formula  space group  theory  stiffness matrix element C44 [GPa]  Poisson's ratio (Voigt–Reuss–Hill average)  polycrystalline P-wave velocity [km/s]  S-wave velocity of the polycrystalline material [km/s]  elastic-constant Debye temperature T_D [K]
Ir8Pd  I4/mmm  PET-MAD-S 1.6 (machine-learned potential)  192.3  0.245  4.803  2.792  379.7